Calculated properties

| crystal | case | theory | remark | result |
|---|---|---|---|---|
| alpha-cristobalite SiO₂(101) with 4.9 surface hydroxyls per nm² present as single silanols | HfCl4 adsorbed on a full inhibitor layer of (dimethylamino)trimethylsilane (bound by SiMe3(NMe2) + H* → SiC3H9* + C2H7N; 2.5 per nm²), surface cell area 1.63 nm² | transition-state theory on optB88-vdW//r2SCAN+rVV10 | not checked against measurements; with estimated vibrations | base-10 logarithm of the rate constant for desorption of the intact molecule in s⁻¹ at 150 °C 11.7; base-10 logarithm of the rate constant for desorption of the intact molecule in s⁻¹ at 250 °C 12.7 |
| bare Cu(111) | triethylaluminium adsorbed on a full inhibitor layer of aniline (bound by aniline → C6H6N* + ½ H2; 5.4 per nm²), 1.48 nm² cell | transition-state theory on optB88-vdW//r2SCAN+rVV10 | not checked against measurements; with estimated vibrations | base-10 logarithm of the rate constant for desorption of the intact molecule in s⁻¹ at 150 °C 10.4; base-10 logarithm of the rate constant for desorption of the intact molecule in s⁻¹ at 250 °C 11.8; base-10 logarithm of the rate constant for desorption of the intact molecule in s⁻¹ at 350 °C 12.7 |
| Si(100)-(2×1), with one NH2 and one H on each dimer, and every NH2 on the same side of the row | Mo(CO)6 adsorbed, 1.18 nm² cell | transition-state theory on optB88-vdW//r2SCAN+rVV10 | not checked against measurements | base-10 logarithm of the rate constant for desorption of the intact molecule in s⁻¹ at 150 °C 10.9; base-10 logarithm of the rate constant for desorption of the intact molecule in s⁻¹ at 250 °C 12.1; base-10 logarithm of the rate constant for desorption of the intact molecule in s⁻¹ at 350 °C 12.9 |
| clean (100)-oriented TiN surface | dicarbonyl(methylcyclopentadienyl)(nitrosyl)molybdenum adsorbed on a full inhibitor layer of butanethiol (bound by BuSH → C4H9S* + ½ H2; 5.6 per nm²), surface cell area 1.78 nm² | transition-state theory on optB88-vdW//r2SCAN+rVV10 | not checked against measurements; the reference layer relaxed to a lower form; with estimated vibrations | base-10 logarithm of the rate constant for desorption of the intact molecule in s⁻¹ at 150 °C 12.2 |
| bare W(110) slab | H2 adsorbed on a full inhibitor layer of (dimethylamino)trimethylsilane (bound by SiMe3(NMe2) → SiC5H14N* + ½ H2; 2.0 per nm²), surface cell area 1.48 nm² | transition-state theory on rev-vdW-DF2//r2SCAN+rVV10 | r2SCAN+rVV10 missed its lab check on layers' densities and losses | base-10 logarithm of the rate constant for desorption of the intact molecule in s⁻¹ at 150 °C 12.1; base-10 logarithm of the rate constant for desorption of the intact molecule in s⁻¹ at 250 °C 12.0; base-10 logarithm of the rate constant for desorption of the intact molecule in s⁻¹ at 350 °C 12.0; base-10 logarithm of the rate constant for desorption of the intact molecule in s⁻¹ at 450 °C 11.9 |
| fully H-covered 4H-SiC(0001) with one adatom on each top Si site | methoxo(methyl)bis(methylcyclopentadienyl)hafnium adsorbed, surface cell area 0.98 nm² | transition-state theory on ωB97M-V//r2SCAN+rVV10 | not checked against measurements; on the hexagonally stacked one of this polytype's two terraces | base-10 logarithm of the rate constant for desorption of the intact molecule in s⁻¹ at 150 °C 9.9; base-10 logarithm of the rate constant for desorption of the intact molecule in s⁻¹ at 250 °C 11.5; base-10 logarithm of the rate constant for desorption of the intact molecule in s⁻¹ at 350 °C 12.5 |
| bare Mo(110) slab | H2 adsorbed on a full inhibitor layer of pyridine (bound by pyridine → C5H4N* + ½ H2; 4.6 per nm²), surface cell area 1.54 nm² | transition-state theory on optB88-vdW//r2SCAN+rVV10 | r2SCAN+rVV10 missed its lab check on layers' densities and losses | base-10 logarithm of the rate constant for desorption of the intact molecule in s⁻¹ at 150 °C 12.6; base-10 logarithm of the rate constant for desorption of the intact molecule in s⁻¹ at 250 °C 12.6; base-10 logarithm of the rate constant for desorption of the intact molecule in s⁻¹ at 350 °C 12.6; base-10 logarithm of the rate constant for desorption of the intact molecule in s⁻¹ at 450 °C 12.6 |
| amorphous TiO₂ with an OH density of 4.1 per nm², holding the product of O-H* + MoOCl₄ → O-MoOCl₃* + HCl | H2 adsorbed, surface cell area 1.46 nm² | transition-state theory on optB88-vdW//r2SCAN+rVV10 | not checked against measurements; one patch of a glass that a learned potential made | base-10 logarithm of the rate constant for desorption of the intact molecule in s⁻¹ at 150 °C 12.6; base-10 logarithm of the rate constant for desorption of the intact molecule in s⁻¹ at 250 °C 12.6; base-10 logarithm of the rate constant for desorption of the intact molecule in s⁻¹ at 350 °C 12.5; base-10 logarithm of the rate constant for desorption of the intact molecule in s⁻¹ at 450 °C 12.5 |
| a-Ta₂O₅ with a surface OH coverage of 4.7 per nm² | MoCl5 adsorbed on a full inhibitor layer of butanethiol (bound by BuSH + OH* → C4H9S* + H2O; 3.1 per nm²), surface cell area 1.27 nm² | transition-state theory on HSE06-D3(BJ)//r2SCAN+rVV10 | not checked against measurements; one patch of a glass that a learned potential made; other bonds change too; the slab has a lower form; with estimated vibrations | base-10 logarithm of the rate constant for desorption of the intact molecule in s⁻¹ at 550 °C 9.0 |
| amorphous WO3 with 4.1 OH per nm² (a model of tungsten's native oxide), carrying the product of MoO2(acac)2 → MoO2(acac)* + acac* | H2 adsorbed, surface cell area 1.46 nm² | transition-state theory on rev-vdW-DF2//r2SCAN+rVV10 | not checked against measurements; one patch of a glass that a learned potential made; the precursor's own reaction is doubtful | base-10 logarithm of the rate constant for desorption of the intact molecule in s⁻¹ at 150 °C 12.8; base-10 logarithm of the rate constant for desorption of the intact molecule in s⁻¹ at 250 °C 12.8; base-10 logarithm of the rate constant for desorption of the intact molecule in s⁻¹ at 350 °C 12.7; base-10 logarithm of the rate constant for desorption of the intact molecule in s⁻¹ at 450 °C 12.7 |
| bare Ru(0001) | TiI4 adsorbed on a full inhibitor layer of butanethiol (bound by BuSH → C4H9S* + ½ H2; 5.7 per nm²), 1.57 nm² cell | transition-state theory on rev-vdW-DF2//r2SCAN+rVV10 | not checked against measurements; with estimated vibrations | base-10 logarithm of the rate constant for desorption of the intact molecule in s⁻¹ at 250 °C 12.1 |
| dimerized Ge(100)-(2×1) surface saturated with one H atom per dimer atom | tetrakis(dimethylamido)hafnium adsorbed, surface cell area 1.28 nm² | transition-state theory on HSE06-D3(BJ)//r2SCAN+rVV10 | not checked against measurements | base-10 logarithm of the rate constant for desorption of the intact molecule in s⁻¹ at 150 °C 10.1; base-10 logarithm of the rate constant for desorption of the intact molecule in s⁻¹ at 250 °C 11.8; base-10 logarithm of the rate constant for desorption of the intact molecule in s⁻¹ at 350 °C 12.9 |
| a-HfO₂ with a surface OH coverage of 6.7 per nm² | HfCl4 adsorbed on a full inhibitor layer of butanoic acid (bound by nPrCOOH + OH* → C4H7O2* + H2O; 5.0 per nm²), surface cell area 1.19 nm² | transition-state theory on r2SCAN+rVV10 | not checked against measurements; one patch of a glass that a learned potential made; with estimated vibrations | base-10 logarithm of the rate constant for desorption of the intact molecule in s⁻¹ at 150 °C 12.3 |
| a-Al₂O₃ with a surface OH coverage of 7.2 per nm² | WOCl4 adsorbed on a full inhibitor layer of aniline (bound by aniline + OH* → C6H6N* + H2O; 4.5 per nm²), less one molecule per cell,, surface cell area 1.11 nm² | transition-state theory on rev-vdW-DF2//r2SCAN+rVV10 | not checked against measurements; one patch of a glass that a learned potential made; the slab has a lower form; with estimated vibrations | base-10 logarithm of the rate constant for desorption of the intact molecule in s⁻¹ at 250 °C 12.4 |
| amorphous MoO3 with 4.1 OH per nm² (a model of molybdenum's native oxide), carrying the product of MoOCl4 → MoOCl3* + Cl* | H2 adsorbed, surface cell area 1.46 nm² | transition-state theory on HSE06-D3(BJ)//r2SCAN+rVV10 | not checked against measurements; one patch of a glass that a learned potential made; the precursor's own reaction is doubtful | base-10 logarithm of the rate constant for desorption of the intact molecule in s⁻¹ at 150 °C 11.9; base-10 logarithm of the rate constant for desorption of the intact molecule in s⁻¹ at 250 °C 11.8; base-10 logarithm of the rate constant for desorption of the intact molecule in s⁻¹ at 350 °C 11.7; base-10 logarithm of the rate constant for desorption of the intact molecule in s⁻¹ at 450 °C 11.6 |
| amorphous Si₃N₄ with surface densities of 4.3 NH₂ and 4.3 NH per nm² | tetrakis(dimethylamido)hafnium adsorbed on a full inhibitor layer of octylphosphonic acid (bound by OctPO3H2 + NH2* → PC8H18O3* + NH3; 4.3 per nm²), less one molecule per cell,, surface cell area 1.16 nm² | transition-state theory on HSE06-D3(BJ)//r2SCAN+rVV10 | not checked against measurements; one patch of a glass that a learned potential made; the reference layer relaxed to a lower form; the slab has a lower form; with estimated vibrations | base-10 logarithm of the rate constant for desorption of the intact molecule in s⁻¹ at 150 °C 12.5 |
| wurtzite CoO(0001) with 5.7 bridging OH per nm² (a model of cobalt's native oxide) | tetrakis(dimethylamido)hafnium adsorbed on a full inhibitor layer of (dimethylamino)trimethylsilane (bound by SiMe3(NMe2) + H* → SiC3H9* + C2H7N; 2.8 per nm²), 1.40 nm² cell | transition-state theory on HSE06-D3(BJ)//r2SCAN+rVV10 | not checked against measurements; with estimated vibrations | base-10 logarithm of the rate constant for desorption of the intact molecule in s⁻¹ at 150 °C 12.8 |
| Cu2O(100) with 5.6 bridging OH per nm² (a model of copper's native oxide), carrying the product of O-H* + Ru(EtCp)(dmpd) → O-Ru(EtCp)* + Hdmpd | H2 adsorbed, surface cell area 1.43 nm² | transition-state theory on HSE06-D3(BJ)//r2SCAN+rVV10 | not checked against measurements; its electronic state is in doubt; the precursor's own reaction is doubtful | base-10 logarithm of the rate constant for desorption of the intact molecule in s⁻¹ at 150 °C 12.7; base-10 logarithm of the rate constant for desorption of the intact molecule in s⁻¹ at 250 °C 12.8; base-10 logarithm of the rate constant for desorption of the intact molecule in s⁻¹ at 350 °C 12.8; base-10 logarithm of the rate constant for desorption of the intact molecule in s⁻¹ at 450 °C 12.8 |
| θ-TaN(0001) with every next-layer N site taken by NH | Mo(CO)6 adsorbed, surface cell area 0.89 nm² | transition-state theory on r2SCAN+rVV10 | not checked against measurements | base-10 logarithm of the rate constant for desorption of the intact molecule in s⁻¹ at 150 °C 12.3 |